compound	space group	method	atomic volume [A^3/atom]
La2NiGaSi2	No. 44	PBEsol	20.8
MgYGe	No. 139	AM05	21.9
Ba2Ag4SnGe3	No. 38	PBEsol	23.1
CdSnAs2	No. 115	PBEsol	28.0
Ta2RuPt	No. 139	PBEsol	15.7
Mo3WSeS7	No. 8	r2SCAN+D3(BJ)	18.2
Ba3In2Ge2	Immm	r2SCAN	34.7
Pt2Ni3Al5	No. 123	r2SCAN	12.8
Ag2CuZn3	No. 65	PET-OMat-S (machine-learned potential)	15.1
NbW4	I4/m	r2SCAN	16.3
Zn2PbMnO6	No. 146	PET-OMat-S+D3(BJ) (machine-learned potential)	11.2
ordered Cd0.25Hg0.75S	No. 221	r2SCAN+rVV10	20.7
ordered HfS1.2Se0.8	No. 12	r2SCAN+rVV10	23.6
Sc2TaNbO8	No. 3	MACE-MPA-0 (machine-learned potential)	12.0
Ca6Cu2PdAu3	No. 65	r2SCAN	22.7
ScNiGa	No. 74	PBEsol	14.8